According to TASK on r²SCAN+rVV10 geometries, a shorted Hf$_{0.5}$Zr$_{0.5}$O$_2$-based FeCAP (Pca21 phase, (111) orientation) with Rh(111) electrodes (6 cation planes thick, ordered alloy, fcc Rh strained to fit the film, abrupt single-domain model, polarization counted from cubic fluorite, with 1/2 O added and 1/2 H added for each outermost cation at its top interface, polarized away from the top interface) (remark: not checked against measurements) has a change in conduction band offset at the top electrode relative to the stoichiometric interface of 0.23 eV.
At the r²SCAN+rVV10 level, a shorted metal-ferroelectric-metal structure of Pca2_1 HfO$_2$(001) with Ti-terminated TiN(111) as top and bottom electrodes (8 cation planes thick, rock-salt TiN strained to fit the film, abrupt single-domain model, polarization counted from cubic fluorite, with 1 O removed for each outermost cation at its top interface, polarized away from the top interface) (remark: not checked against measurements) shows a change in conduction band offset at the top electrode relative to the stoichiometric interface of 0.22 eV.